Computed values

[HSE06+D3(BJ)] NbCdBr4 [C2/m, No. 12]: lowest optical phonon at the zone centre (negative if imaginary) = 50.58 cm⁻¹
[MACE-MPA-0 (machine-learned potential)] NaAlPb2O6 [R3, No. 146], at the lattice parameters of NaFePb2O6: lowest optical phonon at the zone centre (negative if imaginary) = 103.5 cm⁻¹